{"compound": "MgO3Sn2", "space_group": "#62", "system": "Mg_{Sn} defect, Wyck. 4c, x/a = 0.27, y/b = 0.25, z/c = 0.5", "method": "HSE06", "remark": "further charges may be stable", "transition level above valence band (0/-2) [eV]": 1.37, "transition level below conduction band (0/-2) [eV]": 0.26}
{"compound": "B2S6Sr3", "space_group": "#15", "system": "Mn_{Sr} defect, frac. coords [0.16, 0.49, 0.59], Wyckoff symbol 8f", "method": "HSE06", "transition level above valence band (+1/0) [eV]": 0.18, "transition level below conduction band (+1/0) [eV]": 3.12, "transition level above valence band (0/-1) [eV]": 2.61, "transition level below conduction band (0/-1) [eV]": 0.69}